Formula  Symmetry  System  Theory  Remark  Result
elementary step CH<sub>2</sub>CHCHCH<sub>2</sub>* + * → CH<sub>2</sub>CHCHCH* + H* on Ru(10-11)  -  -  RPBE//rev-vdW-DF2  not checked against measurements  ΔE<sub>rxn</sub> (species adsorbed separately) -0.28 eV
the reaction CO* → C* + O* on Ni/Si-terminated NiSi(111) precovered with 13.0 Si per nm²  -  1.16 nm² cell  harmonic transition-state theory on r2SCAN+rVV10//rev-vdW-DF2  the same calculation in rev-vdW-DF2 missed its lab check on clean surfaces' barriers; the surface itself rearranges  lg(k<sub>fwd</sub>/s⁻¹) at 200 °C 5.5; lg(k<sub>fwd</sub>/s⁻¹) at 300 °C 6.7; lg(k<sub>fwd</sub>/s⁻¹) at 400 °C 7.5; log10 of the site-normalized backward rate constant in s⁻¹ at unit coverages, 300 °C -4.3; log10 of the reactive uptake coefficient per gas-surface collision at T = 300 °C -7.5
fluorinated m-HfO<sub>2</sub>(001) with 7.6 bridging F/nm²  -  surface Hf atom (bonded to 4 O and 2 F, and to O of the adsorbate; 1.0 Å below the adsorbate-free surface's top heavy atom) beside intact adsorbed MeOH, coverage 0.95 per nm²  r2SCAN ΔSCF on r2SCAN+rVV10 geometries  its lab check passed, but had no case like this; one of several forms of this termination; the surface is metastable, as it has a lower form; less sure for a transition metal in a compound  ΔBE(Hf 4f7/2) vs. the substrate peak 0.15 eV; initial-state component of the Hf 4f7/2 binding energy shift with respect to the substrate line -0.17 eV; Hf 4f7/2 core-level shift from the substrate line (final-state part only) 0.32 eV
isolated neutral Be–C atom pair  -  lowest electronic state found, spin-unrestricted  scalar-relativistic r2SCAN  -  number of spin-up minus spin-down electrons with the atoms 0.25 Å apart 0.00; number of spin-up minus spin-down electrons with the atoms 0.3 Å apart 0.00; number of spin-up minus spin-down electrons with the atoms 0.35 Å apart 0.00; number of spin-up minus spin-down electrons with the atoms 0.4 Å apart 0.00; number of spin-up minus spin-down electrons with the atoms 0.45 Å apart 0.00; number of spin-up minus spin-down electrons with the atoms 0.5 Å apart 0.00
pristine Mo(110)  -  tris(dimethylamino)(methyl)silane adsorbed, 1.12 nm² cell, gas at 10 Pa  transition-state theory on rev-vdW-DF2//r2SCAN+rVV10  this method missed its lab check on desorption  log10(equilibrium coverage) of the molecularly adsorbed species at 250 °C, as a fraction of sites and with reactions neglected -4.1
amorphous oxide with a metal composition of In:Ga:Zn = 2:1:1  -  O atom (bonded to 3 In at 2.07 to 2.12 Å), defect-free, quenched sample 3  LAK on r2SCAN geometries  such values missed their lab check; a learned potential made the glass  nuclear quadrupole coupling constant C_Q of ¹⁷O 2.52 MHz
bare C54-phase TiSi<sub>2</sub>(001)  -  tetrakis(dimethylamido)hafnium adsorbed on a full inhibitor layer of acetylacetone (enol) (bound by Hacac → C5H7O2* + H*; 2.6 per nm²), less one molecule per cell,, 1.57 nm² cell, gas at 10 Pa  transition-state theory on rev-vdW-DF2//r2SCAN+rVV10  not checked against measurements; the slab has a lower form; with estimated vibrations  log10(equilibrium coverage) of the molecularly adsorbed species at 250 °C, as a fraction of sites and with reactions neglected -0.5
InGaZnO4 (R3m) with Ca on 6.25% of the Zn sites (7.7×10²⁰ cm⁻³)  -  crystal with Ga and Zn in separate layers, periodic array of neutral dopants, at the undoped r2SCAN lattice, no spin-orbit coupling  r2SCAN  not checked against measurements  M<sub>rms</sub>·V<sub>cell</sub> for dopant scattering of electrons (q = 0.60 Å⁻¹, states 1.09 eV from E<sub>c</sub>) 27 eV Å³
the gas-phase ion-pair formation e⁻ + GaCl2(PH3) → GaCl(PH3)⁺ + Cl⁻ + e⁻  -  -  PBE0-D3(BJ)//ωB97X-D3(BJ)  not checked against measurements  reaction threshold energy from thermochemistry at 0 K 7.08 eV
normal Zn-O bond near the interface of a-Al<sub>2</sub>O<sub>3</sub> on a-InGa<sub>3</sub>Zn<sub>2</sub>O<sub>8</sub>  -  1.6 Å into the amorphous InGa3Zn2O8 from interface 1, total charge 0, reaction: Zn-O + H2O → Zn-OH + H-O  r2SCAN+rVV10  one path at one site in one model; the bonds that change differ from those named; not checked against measurements  forward reaction barrier 0.80 eV; E<sub>a</sub>,rev 0.50 eV; energy of the final state relative to the initial state 0.30 eV
the aqueous cleavage of the Ge-Si bond of GeH(SiH3)2-SiH3 (a cluster model of SiGe) by F⁻  -  3 further explicit waters, etchant at 1 mol/L, an alternative to the lowest path found, direct path with no adduct  PBE0-D3(BJ)/SMD//B3LYP-D4  this method missed its lab check; rough, as a constrained structure stands in for a saddle; ωB97M-V's barriers for Ge and SiGe are far above those from measured etch rates  Gibbs energy of activation at 25 °C taken as the largest increase from the reactants or any preceding minimum 187.0 kJ/mol
β-silicon nitride  P6<sub>3</sub>/m, No. 176  complex formed by a substitutional Ge impurity at the Si site and a vacant N site, charge -1, on the N site with 3 Si at 1.73 to 1.74 Å  r2SCAN  such values missed their lab check; the frozen core may make Si's shifts 10 to 20% too large  initial-state Si 2p core-level binding energy shift relative to the pristine crystal for an atom 2.0 Å from the defect center -0.26 eV; initial-state Si 2p core-level binding energy shift relative to the pristine crystal for an atom 2.3 Å from the defect center -0.95 eV; initial-state Si 2p core-level binding energy shift relative to the pristine crystal for an atom 3.0 Å from the defect center -0.67 eV; initial-state Si 2p core-level binding energy shift relative to the pristine crystal for an atom 3.2 Å from the defect center -0.62 eV; initial-state Si 2p core-level binding energy shift relative to the pristine crystal for an atom 3.8 Å from the defect center -0.85 eV
a-GaZnO (Ga:Zn = 1:1)  -  O atom (bonded to 1 Ga and 3 Zn; 3.47 Å from the defect) at an O vacancy (charge +2; the missing O was bonded to 2 Ga and 2 Zn; nearest metals Ga at 2.5 Å, Zn at 2.6 Å, Zn at 3.0 Å, Ga at 3.1 Å and Zn at 3.1 Å)  r2SCAN  such values missed their lab check; a learned potential made the glass  nuclear quadrupole coupling constant C_Q of ¹⁷O 2.07 MHz; η (EFG) 0.21
diamond cubic silicon  Fd-3m, No. 227  complex formed by a Ge substitutional and a single vacancy, in the lowest form on its migration path  HSE06  a rival form or path lies close; the same calculation in r2SCAN missed its lab check  algebraically smallest eigenvalue of P<sub>ij</sub>, the elastic dipole tensor, in the 0 charge state (positive if the crystal expands) -19.6 eV; middle principal value of the elastic dipole tensor P<sub>ij</sub> at q = 0 (positive = expands the crystal) -19.2 eV; largest principal value of the elastic dipole tensor in charge state 0 (positive for lattice expansion) 1.2 eV
magnesium oxide  Fm-3m, No. 225  Fe at an interstitial site  r2SCAN with HSE06 band edges  a lower state may be missing; such peaks were too low in GaN  luminescence band maximum for radiative capture of a hole by the defect with charge +1 1.90 eV
aqueous-phase conversion of [CoF<sub>5</sub>(H<sub>2</sub>O)]²⁻ to [CoF<sub>6</sub>]³⁻ by uptake of F⁻ and loss of H<sub>2</sub>O  -  -  ωB97M-V/SMD//B3LYP-D4 with 12 explicit outer waters  this method missed its lab check; the method's mean absolute error on like measurements is 1.8 log units; a species may have a lower form  binding constant expressed as log10 K at 25 °C -3.1; ΔG°_rxn(25 °C) 17.9 kJ/mol
free-standing Hf<sub>0.5</sub>Zr<sub>0.5</sub>O<sub>2</sub> slab (parent phase: monoclinic P21/c, orientation: (001), cation layers: 6)  -  Hf and Zr in alternate planes, with 1 × (O replaced by 2 Cl) on each face per 27 Å² cell  r2SCAN+rVV10  not checked against measurements  average bond length of 4-fold coordinated O at the surface with the higher vacuum level 2.19 Å; average partial charge (Bader) of O with cation coordination number 4 at the higher-vacuum-level termination -1.34 e
loss of one H atom from adsorbed CH<sub>3</sub>CH(CH<sub>3</sub>)CH<sub>3</sub> to the Al/Ir-terminated IrAl(110) surface, leaving CH<sub>3</sub>CH(CH<sub>2</sub>)CH<sub>3</sub>* and H*  -  -  harmonic transition-state theory on rev-vdW-DF2  this method missed its lab check on barriers  lg(k<sub>fwd</sub>/s⁻¹) at 200 °C 5.2; lg(k<sub>fwd</sub>/s⁻¹) at 300 °C 6.4; lg(k<sub>fwd</sub>/s⁻¹) at 400 °C 7.3; log10 of the site-normalized backward rate constant in s⁻¹ at unit coverages, 300 °C 6.4; log10 of the reactive uptake coefficient per gas-surface collision at T = 300 °C -4.9
gas-phase reaction CrCl4 → CrCl3 + Cl  -  -  a collision-limit estimate on CCSD(T)//PBE0-D3(BJ)  not checked against measurements; a large T1 diagnostic  maximum possible log10 k∞ at 200 °C, k∞ in s⁻¹ -8.9; maximum possible log10 k∞ at 300 °C, k∞ in s⁻¹ -4.4; maximum possible log10 k∞ at 400 °C, k∞ in s⁻¹ -1.2
initially bare CoSi2(111), ending in a Si-Co-Si trilayer, after adsorbing 12.8 H per nm²  -  removal of one surface atom as Co(g), 1.10 nm² cell  rev-vdW-DF2//r2SCAN+rVV10  not checked against measurements; an upper bound  energy of removal at the most favourable site found, using surface ligands where any are needed 6.29 eV
cuprite cuprous oxide  -  Ru at an interstitial site, with the pure elements as reservoirs  rev-vdW-DF2 with HSE06 band edges  a lower state may be missing; the guest may have taken a host atom's site; not checked against measurements  E<sub>form</sub> (E<sub>F</sub> at midgap) 3.98 eV; most stable charge state with the Fermi level at midgap 0.00 e
model SiOCH: methylated a-SiO<sub>2</sub>, 2.8 Si-CH<sub>3</sub> nm⁻², 1.4 OH nm⁻²  -  reaction BuPO3H2 → O2P(OH)Bu* + H* (by O-H scission, opening one of the surface's Si-O bonds; BuPO3H2 = butylphosphonic acid), 1.45 nm² cell  ωB97M-V//r2SCAN+rVV10  not checked against measurements; one patch of a glass that a learned potential made; the slab may have a lower form  reaction energy with the products still adsorbed, referenced to the separated reactants -0.61 eV
conversion of [InF<sub>3</sub>(H<sub>2</sub>O)<sub>4</sub>] to [InF<sub>3</sub>(OH)(H<sub>2</sub>O)<sub>2</sub>]⁻ in water by H⁺ dissociation coupled with H<sub>2</sub>O elimination  -  -  ωB97M-V/SMD//B3LYP-D4 with no outer waters and a literature proton hydration energy  this method missed its lab check; the method's mean absolute error on like measurements is 4.1 log units  acid ionization constant (pK_a) at 25 °C 2.9; ΔG°_rxn(25 °C) 16.4 kJ/mol
Al3Sc  -  B step (close-packed, with a triangular microfacet) on the (111) surface, L12 structure, unreconstructed, one layer high, from the vicinal (332) surface with terraces 13.3 Å wide, lowest-energy edge termination in PBEsol at midway chemical potentials, whose least coordinated atom is Al with 7 neighbours, with 0.33 fewer Sc atoms per period than the crystal and its terraces would have, for the Al atom with 11 neighbours within 3.46 Å  PBEsol  -  outward displacement from the bulk position normal to the vicinal surface 0.19 Å; mean bond-length relaxation (d − d<sub>bulk</sub>)/d<sub>bulk</sub> 0.4 %
B-Ta2O5  C2/c  Re on Ta's site  r2SCAN with HSE06 band edges  -  zero-phonon energy for hole capture at a centre of charge +1 2.44 eV; E<sub>rel</sub> (h⁺ capture at q = +1) 0.89 eV; mean phonon energy ħω for hole capture at q = +1 79 meV; lower bound on the Huang–Rhys factor S for hole capture in charge state +1 11.2; ΔE<sub>b</sub> (classical, nonradiative hole capture, q = +1) 0.67 eV; emission FWHM at 300 K for hole capture in charge state +1 0.66 eV
vacancy-compensated Be-doped wurtzite Al<sub>0.75</sub>Sc<sub>0.25</sub>N (Be on 18.8% of cation sites, vacancies on 6.25% of N sites)  -  stress-free, one quasi-random Al27Sc12Be9N45 cell  HSE06  -  longitudinal wave velocity along the c axis at constant electric displacement 8.59 km/s
bare TiN(100)  -  O atom (bonded to O, and to Ti of the surface; one of 2 alike) of intact adsorbed O3, coverage 0.86 per nm²  r2SCAN ΔSCF on r2SCAN+rVV10 geometries  not checked against measurements; at best metastable, as a reacted form is lower  O 1s binding energy shift relative to O bonded to O in gas-phase O<sub>3</sub>, after adding the work function of the adsorbate-free surface -8.10 eV; initial-state contribution to the O 1s core-level shift relative to O bonded to O in gas-phase O<sub>3</sub> (work function of the adsorbate-free surface added) -3.68 eV; core-hole screening component of the O 1s XPS shift relative to O-bonded O in gaseous O<sub>3</sub> after adding the work function of the surface without the adsorbate -4.42 eV
amorphous In-Ga-Zn oxide (In:Ga:Zn = 1:4:1)  -  O atom (bonded to 3 Ga; 1.85 Å from the defect) at an O vacancy (charge +2; the missing O was bonded to 3 Ga; nearest metals Ga at 2.0 Å, Ga at 2.1 Å, Ga at 2.2 Å, Ga at 2.9 Å and Ga at 3.5 Å)  HSE06 on r2SCAN geometries  such values missed their lab check; a learned potential made the glass; includes a lasting rearrangement of the glass  nuclear quadrupole coupling constant C_Q of ¹⁷O 5.64 MHz
bare cubic TaN(100), distorted  -  surface Ta atom (bonded to 5 N, and to F and Mo of the adsorbate; 0.2 Å below the adsorbate-free surface's top heavy atom) beside reacted MoF6 (split into F5Mo (on N and Ta) and F (on Ta)), coverage 0.65 per nm²  RPBE ΔSCF on r2SCAN+rVV10 geometries  its lab check passed, but had no case like this; the thin slab distorts; the surface is metastable, as it has a lower form; the slab is probably too thin, so it may be 0.4 eV off; other products may be lower  ΔBE(Ta 4f7/2) vs. the substrate peak 0.28 eV
Zn migration along the Σ5 (210)[001] symmetric tilt grain boundary in fcc Al  -  -  PBEsol  the same calculation in r2SCAN missed its lab check  substitutional Zn energy relative to the most stable Zn site there 0.01 eV; excess energy of the Zn_Al–V_Al defect complex over the most favorable Zn state there 0.41 eV; Zn interstitial(cy) energy relative to the Zn ground-state configuration there 0.00 eV
elementary step CH<sub>3</sub>C(N)CHO* + * → CH<sub>3</sub>C(N)CO* + H* on Cu(111)  -  -  rev-vdW-DF2  -  C–H distance in the transition state, breaking bond 1.69 Å; rigid-slab imaginary frequency at the first-order saddle point, given as a positive number 672 cm^-1; net Bader charge on the adsorbate in the activated complex -0.84 e; zero-point vibrational energy correction to the forward reaction barrier -0.19 eV
reaction 2 RuAl(s) + Ru(chd)(CO)3(g) → Al2O3(s) + 3 Ru(s) + 7 C(s) + 2 CH4(g)  -  chd: 1,3-cyclohexadiene  rev-vdW-DF2  this method missed its lab check, putting depositions too far uphill  ΔE<sub>el</sub> for the reaction -11.37 eV; thermodynamic driving force as ΔG of reaction at 200 °C, each gas at 1 bar -11.20 eV; thermodynamic driving force as ΔG of reaction at 300 °C, each gas at 1 bar -11.16 eV; thermodynamic driving force as ΔG of reaction at 400 °C, each gas at 1 bar -11.09 eV